Calculated properties

formula  symmetry  system  theory  remark  result
the reaction CH3I* → CH3* + I* on Si-terminated NbSi2(10-12)  -  -  harmonic transition-state theory on optB88-vdW//rev-vdW-DF2  the same calculation in rev-vdW-DF2 missed its lab check on barriers  lg(k_fwd/s⁻¹) at 200 °C 5.8; lg(k_fwd/s⁻¹) at 300 °C 7.0; lg(k_fwd/s⁻¹) at 400 °C 7.9; log10 kb (s⁻¹ per site, unit coverages) at 300 °C -7.1; log10 of the fraction of gas-phase collisions with the surface that lead to reaction at 300 °C -2.6
amorphous Ga-Zn oxide (Ga:Zn = 1:5)  -  Zn atom (bonded to 4 O; 2.57 Å from the defect) at interstitial H (charge -1; as a hydroxyl; nearest metals Zn at 2.5 Å, Zn at 2.6 Å, Zn at 2.7 Å, Zn at 3.0 Å and Zn at 3.0 Å)  LAK on r2SCAN geometries  such values missed their lab check; a learned potential made the glass; it may ionize in a larger cell; metals trap two of the electrons, and in HSE06 such forms are almost never as stable as charge +1  ⁶⁷Zn quadrupole coupling constant (C_Q) 22.5 MHz
a-InGaZnO4 (6.9 OH/nm²)  -  Ti atom (bonded to 4 Cl, and to O of the surface) of intact adsorbed TiCl4, coverage 0.86 × 10¹⁴ cm⁻²  HSE06 ΔSCF on r2SCAN+rVV10 geometries  not checked against measurements; one small patch, and a learned potential made the glass; the surface is metastable, as it has a lower form; a bond of the surface opens; less sure, as electrons probably drifted into a level that the hole pulls down; less sure for a transition metal in a compound  Ti 2p3/2 core-level shift with respect to Ti bound to 4 Cl atoms in gaseous TiCl4 -2.32 eV
free-standing TiO2(100) thin film (rutile, P42/mnm, 6 cation layers)  -  2×2 periodicity, 3 × (oxygen exchanged for NH) on each of the two faces per 54 Å² cell  one-shot HSE06 on r2SCAN+rVV10 orbitals and geometries  not checked against measurements; sensitive to the arrangement of H; one-shot gaps come out too wide in this compound; the k-mesh can miss a band edge  electron affinity (EA) from the bulk conduction band minimum, higher-vacuum-level face 3.11 eV; electron affinity from the bulk CBM at the surface with the lower vacuum level 3.08 eV
gas-phase reaction VBr3 → VBr2 + Br  -  -  ωB97M(2)//PBE0-D3(BJ)  the program warned about an electronic state  BDE at 298 K 283.6 kJ mol⁻¹
Si-transfer step from adsorbed SiOH to the Mo(111) surface, SiOH* → OH* + Si*  -  -  harmonic transition-state theory on r2SCAN+rVV10//rev-vdW-DF2  the same calculation in rev-vdW-DF2 missed its lab check on barriers  lg(k_fwd/s⁻¹) at 200 °C 10.0; lg(k_fwd/s⁻¹) at 300 °C 10.6; lg(k_fwd/s⁻¹) at 400 °C 10.9; log10 kb (s⁻¹ per site, unit coverages) at 300 °C 5.4
single Ru atom on freestanding 1H-phase MoSe2 monolayer with both Se atoms removed from each of two neighbouring columns  -  -  HSE06+rVV10 on r2SCAN+rVV10 geometries  not checked against measurements; leaving the opening costs more  Eb for penetration through the sheet, from the most stable site 0.95 eV
gaseous FeH2(CO)⁻  -  quartet, anion of: carbonyldihydridoiron  ωB97X-D3(BJ)  -  q_Hirshfeld(Fe) -0.12 e; Hirshfeld charge on each H atom -0.27 e; total Hirshfeld charge of the carbon monoxide ligand -0.33 e; Hirshfeld Nα − Nβ for the Fe atom 3.22; Hirshfeld Nα − Nβ for each H atom 0.04; Hirshfeld spin density on the CO ligand -0.29
reaction H2* + F* → HF* + H* on Si-terminated C54-TiSi2(111)  -  -  r2SCAN+rVV10//rev-vdW-DF2  not checked against measurements  ΔE of reaction with adsorbates at infinite separation 0.68 eV
aqueous cleavage of the Ga-O bond of [Ga(OH)3-OSi(OH)3]⁻ (a cluster model of a silicate of Ga) by F⁻  -  extra explicit waters: 3, etchant: 1 M, path: new group binds to the metal first  ωB97M-V/SMD//B3LYP-D4  this method missed its lab check; continuum solvation is poor at so high a charge; the metal has fewer neighbors than in many solids, so may react far more easily than its film; the metal may hold too few waters; ωB97M-V's barriers on metals are below measured ones; forms with a further bridge, which can be much lower, were left out  contribution of the gas-phase electronic energy to Δ‡G at T = 25 °C 169.5 kJ mol⁻¹; implicit solvation term in ΔG‡ (25 °C) -192.4 kJ mol⁻¹; vibrational zero-point term in the activation Gibbs energy at T = 25 °C 16.0 kJ mol⁻¹; thermal enthalpy component of the free energy barrier at 25 °C -7.4 kJ mol⁻¹; entropic contribution (−TΔS‡) to the Gibbs free energy of activation at 25 °C 73.5 kJ mol⁻¹
CHNH adsorbed on the (100) facet of RuAl with Al as the terminating layer  -  -  rev-vdW-DF2  this method missed its lab check  formation energy referenced to gas-phase CH4, NH3 and H2 1.13 eV
zinc-blende indium(III) phosphide  F-43m  aluminum interstitial, charge state +3, free-carrier scattering neglected, defect concentration 1 × 10²⁰ cm⁻³, T = 300 K, RTA  r2SCAN + T-matrix and Boltzmann transport  this method missed its lab check on dopants that give free carriers; the defect's scattering is probably a little low  phonon frequency at 50% cumulative lattice thermal conductivity 0.98 THz; Λph at 50% cumulative κph 810 nm
gas-phase proton-transfer reaction CuCl + N2H4 → Cu(NH2NH) + HCl  -  -  ωB97M-V//ωB97X-D3(BJ)  this method missed its lab check on transition metals' reaction enthalpies  enthalpy change of the reaction at 298 K 148.1 kJ mol⁻¹; Gibbs free energy of reaction at 100 °C and 1 bar 146.8 kJ mol⁻¹; Gibbs free energy of reaction at 200 °C and 1 bar 146.1 kJ mol⁻¹; Gibbs free energy of reaction at 300 °C and 1 bar 145.3 kJ mol⁻¹; Gibbs free energy of reaction at 400 °C and 1 bar 144.3 kJ mol⁻¹
tetragonal HfO2 in P42/nmc with Si on 12.5% of cation sites, dopants filling adjacent cation planes in sequence, normal to c of the polar phase  -  Hf28Si4O64 cell at its equilibrium lattice parameters  PBEsol  not checked against measurements; the tetragonal cell is distorted, and is tetragonal only on average  mean high-frequency relative permittivity 4.94
excess Cu atom dissolved in OSG (SiCOH) with 1 methyl : 3 Si  -  cell average, taking the minimum-energy configuration from each cell  HSE06 on r2SCAN geometries  not checked against measurements; the glass is a bond-switching model  (+2/+1) thermodynamic transition level above the valence band edge 0.64 eV; (+1/-1) thermodynamic transition level above the valence band edge 5.01 eV
H-transfer step from adsorbed CH2CHCHCH2O to the Ru(10-15) surface, CH2CHCHCH2O* → CH2CHCCH2O* + H*  -  -  RPBE//rev-vdW-DF2  -  transition-state energy relative to the adsorbed reactant 1.23 eV
cubic yttria  Ia-3  chlorine hopping between interstitial positions, path: the lowest for long-range travel, charge -1  HSE06  a rival form or path lies close; not checked against measurements  lowest principal component of the activation elastic dipole tensor, transition state minus the orientation average of the ground state (positive if the crystal expands) -2.1 eV; intermediate principal value of the saddle-point elastic dipole tensor relative to the orientation-averaged ground state (positive = expansive) 1.2 eV; largest principal value of the saddle-point elastic dipole tensor relative to the orientationally averaged ground-state dipole tensor (positive for lattice expansion) 7.1 eV
H-capped silicon (100)-(2×1) surface, one H on each atom of the dimers  -  reaction Si-H* + hexyne → Si-(hexyne·H)* (hexyne = 3-hexyne), at a gas pressure of 10 Pa, in a 1.18 nm² simulation cell  transition-state theory on HSE06-D3(BJ)//r2SCAN+rVV10  r2SCAN+rVV10 missed its lab check on sticking probabilities; a higher saddle may lie on the way; an unconfirmed saddle  Arrhenius Ea of the reaction from the adsorbed state at 250 °C 1.24 eV; log10 of the forward rate constant from the adsorbed state (s⁻¹) at 250 °C -0.6; log10 of the reverse rate constant in s⁻¹ at 250 °C -14.8; base-10 logarithm of the reactive sticking coefficient, 250 °C -13.4
interstitial N2 in an amorphous In–Ga–Zn oxide with atomic ratio In:Ga:Zn = 1:3:2  -  vs. gas-phase N2, Fermi level set to the CB edge, site by a void, relaxed structure for q = 0: N2 molecule, zero metal coordination on each N  HSE06  a learned potential made the glass; not checked against measurements; without dispersion; one site in one model  ΔEf (charge 0) 1.42 eV
cobalt aluminide (CoAl)  Pm-3m  antiphase boundary on (112), fault vector 1/2[11-1], slid laterally off the ideal configuration  PBEsol on r2SCAN geometries  the same calculation in r2SCAN missed its lab check  planar fault energy 1343 mJ/m²
pristine W(110)  -  reaction Hf(NMe2)4 → C8H23HfN4* + H* (by C-H scission; Hf(NMe2)4 = tetrakis(dimethylamido)hafnium) at a full inhibitor layer of methanesulfonic acid (bound by MeSO3H → CH3SO3* + ½ H2; 6.1 per nm²), at a gas pressure of 10 Pa, in a 1.48 nm² simulation cell  transition-state theory on optB88-vdW//r2SCAN+rVV10  not checked against measurements; a product has no bond to the surface, and might desorb; an inhibitor lifts off the surface, over an unknown barrier; an unconfirmed saddle; includes a rearrangement of the surface; the inhibitors move aside, over an unknown barrier; with estimated vibrations  log10 of the reverse rate constant in s⁻¹ at 250 °C 3.7
the reaction MoO2Br2* → MoOBr2* + O* on Si-terminated hexagonal MoSi2(10-11)  -  -  r2SCAN+rVV10//rev-vdW-DF2  the same calculation in rev-vdW-DF2 missed its lab check  transition-state energy relative to the adsorbed reactant 0.85 eV; apparent activation barrier, referenced to the gas-phase reactant -3.03 eV
amorphous In-Ga-Zn oxide (In:Ga:Zn = 1:2:1)  -  O atom (neighbours Ga at 1.87 Å (which has 4 O), In at 2.11 Å (5 O), In at 2.22 Å (6 O), In at 2.58 Å (4 O); 2.07 Å from the defect) at an O vacancy (charge 0; the missing O was bonded to 3 In and 1 Ga; nearest metals In at 1.3 Å, Ga at 2.0 Å, In at 2.4 Å, In at 2.5 Å and Zn at 3.1 Å), 1 eV broadening, energy scale calibrated to ZnO's measured peak  r2SCAN with half a core hole  such values missed their lab check; a learned potential made the glass  X-ray absorption onset E_onset at the O K edge (0.25 Mb criterion) 531.64 eV; absorption-weighted mean photon energy ⟨E⟩ at the O K edge from 528 to 548 eV 538.56 eV; O K-edge XANES peak energy (peak 1 of 3) 533.6 eV; E_peak (O K-edge XAS, 2nd of 3 peaks) 537.3 eV; O K-edge absorption peak energy (3rd of 3 peaks) 540.1 eV
gas-phase dissociative electron attachment e⁻ + BH2(NMe2) → BH2⁻ + NMe2  -  -  PBE0-D3(BJ)//ωB97X-D3(BJ)  not checked against measurements; a ground state's spin is unsure  thermodynamic threshold (T = 0 K) 5.11 eV